rev-vdW-DF2 run on SiO₂(101) (α-cristobalite, 4.9 single silanols/nm²), band of the Si-O stretch of OH bonded to Si (the lower in wavenumber of 2 such; one mode per cell) at the reacting site after the step Zn-O-H* + HfCl4 → Zn-O-HfCl3* + HCl (earlier: ZnMe2 binds at O-H and loses Me as CH4, then H2O replaces the grafted group's Me with OH, releasing CH4), in-plane cell area of 1.6 nm² (remark: the product may have lower forms) finished: mean length of the bonds involved in the stretch = 1.657 angstrom